AuCoZr₆ (space group Pm-3) | r2SCAN meta-GGA | calculated band gap: 0.00 eV
TcVBr₄Cl₂ (space group C2) | r2SCAN+U fit to orders, Monte Carlo | T_N from exchange constants fitted to spin-configuration energies: 58 K